First-principles data

K2PbW2O8 [R-3m]; PET-MAD-S 1.6 (machine-learned potential); elastic tensor component C44 6.71 GPa; highest phonon frequency at q = 0 for the cell used in the calculation 944.0 cm^-1; Poisson's ratio ν_H in the Hill approximation 0.364; polycrystalline P-wave velocity 3.165 km/s; transverse elastic wave velocity in the polycrystal 1.462 km/s; Debye temperature Θ_D from the average sound velocity 191.6 K
InAlBP3 [P3m1]; PBEsol; elastic tensor component C44 38.29 GPa; Poisson's ratio ν_H in the Hill approximation 0.283; hardness (Vickers, empirical estimate) 6.695 GPa; polycrystalline P-wave velocity 6.385 km/s; transverse elastic wave velocity in the polycrystal 3.513 km/s; Debye temperature Θ_D from the average sound velocity 437.5 K
Zn2PBr [I-42d]; r2SCAN; elastic tensor component C44 24.61 GPa; Poisson's ratio ν_H in the Hill approximation 0.323; polycrystalline P-wave velocity 4.141 km/s; transverse elastic wave velocity in the polycrystal 2.117 km/s; Debye temperature Θ_D from the average sound velocity 247.0 K
Mo4W2C5Si [P3m1]; PET-OMat-S (machine-learned potential); elastic tensor component C44 200.4 GPa; Poisson's ratio ν_H in the Hill approximation 0.245
Sn2SrTe3 [P-3m1]; PET-OMat-S (machine-learned potential); elastic tensor component C44 34.56 GPa; Poisson's ratio ν_H in the Hill approximation 0.249; polycrystalline P-wave velocity 3.418 km/s; transverse elastic wave velocity in the polycrystal 1.975 km/s; Debye temperature Θ_D from the average sound velocity 199.8 K
WMoCa6O12 [R-3]; PET-MAD-S 1.6 (machine-learned potential); elastic tensor component C44 42.54 GPa; highest phonon frequency at q = 0 for the cell used in the calculation 805.0 cm^-1; excess enthalpy over a mechanical mixture of R-3 Ca3MoO6 and R-3 Ca3WO6 2.143 meV/atom; Poisson's ratio ν_H in the Hill approximation 0.314; polycrystalline P-wave velocity 6.453 km/s; transverse elastic wave velocity in the polycrystal 3.359 km/s
CoLa2Ba [R-3m]; PET-OMat-S (machine-learned potential); elastic tensor component C44 5.52 GPa; Poisson's ratio ν_H in the Hill approximation 0.309; polycrystalline P-wave velocity 2.305 km/s; transverse elastic wave velocity in the polycrystal 1.211 km/s; Debye temperature Θ_D from the average sound velocity 120.3 K
CuAgCo2 [R-3m]; PET-OMat-S (machine-learned potential); elastic tensor component C44 43.18 GPa; Poisson's ratio ν_H in the Hill approximation 0.333; polycrystalline P-wave velocity 4.822 km/s; transverse elastic wave velocity in the polycrystal 2.412 km/s; Debye temperature Θ_D from the average sound velocity 342.8 K
Zn3MgC4N8 [R-3m]; PET-OMat-S (machine-learned potential); elastic tensor component C44 10.82 GPa; highest phonon frequency at q = 0 for the cell used in the calculation 2076 cm^-1; excess enthalpy over a mechanical mixture of R-3m MgCN2 and R-3m ZnCN2 0.219 meV/atom; Poisson's ratio ν_H in the Hill approximation 0.359
Ti3Si5C8 [R3m]; r2SCAN (remark: doubtful: the cell is unstable against strain in DFT); elastic tensor component C44 25.75 GPa; Poisson's ratio ν_H in the Hill approximation 0.331
PdPt2Co [R-3m]; PET-OMat-S (machine-learned potential); elastic tensor component C44 54.39 GPa; Poisson's ratio ν_H in the Hill approximation 0.334; polycrystalline P-wave velocity 4.324 km/s; transverse elastic wave velocity in the polycrystal 2.160 km/s; Debye temperature Θ_D from the average sound velocity 295.7 K
ZnCu3Ni4 [I4/mmm]; PET-OMat-S (machine-learned potential); elastic tensor component C44 123.4 GPa; Poisson's ratio ν_H in the Hill approximation 0.372; polycrystalline P-wave velocity 5.075 km/s; transverse elastic wave velocity in the polycrystal 2.293 km/s; Debye temperature Θ_D from the average sound velocity 341.8 K